Computed values

With r2SCAN meta-GGA, we obtain for an O atom (of a hydroxyl; neighbours Ga at 2.00 Å (which has 5 O), Ga at 2.14 Å (6 O), In at 2.32 Å (5 O); H at 0.987 Å; 0.99 Å from the defect) at interstitial H (charge -1; as a hydroxyl; nearest metals Ga at 2.5 Å, Ga at 2.5 Å, Ga at 2.5 Å, Ga at 2.6 Å and In at 2.8 Å) in amorphous In-Ga oxide (In:Ga = 1:2) (remark: not checked against measurements; a learned potential made the glass; metals trap two of the electrons, and in HSE06 such forms are almost never as stable as charge +1; includes a lasting rearrangement of the glass; without the cell's charged background, about 0.2 eV higher per unit of positive charge; with the core hole its sign may differ) an initial-state O 1s binding-energy shift (relative to its element's mean in the defect-free film) of 0.18 eV and an initial-state O 1s binding-energy shift (relative to the same atom without the defect) of 0.13 eV.

Calculations on an O atom (of a hydroxyl; neighbours Ga at 1.99 Å (which has 5 O), Ga at 2.04 Å (5 O), Ga at 2.04 Å (5 O); H at 1.011 Å; 1.01 Å from the defect) at interstitial H (charge -1; as a hydroxyl; nearest metals Ga at 2.4 Å, Ga at 2.5 Å, Ga at 2.6 Å, Ga at 2.6 Å and Ga at 2.9 Å) in amorphous Ga2O3 with r2SCAN meta-GGA (remark: not checked against measurements; a learned potential made the glass; metals trap two of the electrons; includes a lasting rearrangement of the glass; without the cell's charged background, about 0.2 eV higher per unit of positive charge; with the core hole its sign may differ) yield an initial-state O 1s binding-energy shift (relative to its element's mean in the defect-free film) of -0.22 eV and an initial-state O 1s binding-energy shift (relative to the same atom without the defect) of -0.55 eV.

With r2SCAN meta-GGA, we obtain for an O atom (bonded to 3 Ga; 3.98 Å from the defect) at an O vacancy (charge 0; the missing O was bonded to 3 Ga; nearest metals Ga at 1.6 Å, Ga at 1.7 Å, Ga at 2.3 Å, Ga at 3.2 Å and Ga at 3.3 Å) in amorphous Ga-Zn mixed oxide with a molar Ga-to-Zn ratio of 5:1 (remark: not checked against measurements; a learned potential made the glass; includes a lasting rearrangement of the glass; with the core hole its sign may differ) an initial-state O 1s binding-energy shift (relative to its element's mean in the defect-free film) of -0.03 eV and an initial-state O 1s binding-energy shift (relative to the same atom without the defect) of 0.00 eV.

Calculations on an O atom (bonded to 2 Ga and 1 Zn; to 2 Ga and 2 Zn without the defect; 3.85 Å from the defect) at interstitial H (charge -1; as a hydroxyl; nearest metals Zn at 2.3 Å, Zn at 2.5 Å, Zn at 2.8 Å, Zn at 3.0 Å and Zn at 3.4 Å) in amorphous Ga-Zn mixed oxide with a molar Ga-to-Zn ratio of 1:5 with r2SCAN meta-GGA (remark: not checked against measurements; a learned potential made the glass; metals trap two of the electrons, and in HSE06 such forms are almost never as stable as charge +1; includes a lasting rearrangement of the glass; without the cell's charged background, about 0.2 eV higher per unit of positive charge; with the core hole its sign may differ) yield an initial-state O 1s binding-energy shift (relative to its element's mean in the defect-free film) of 0.35 eV and an initial-state O 1s binding-energy shift (relative to the same atom without the defect) of -0.56 eV.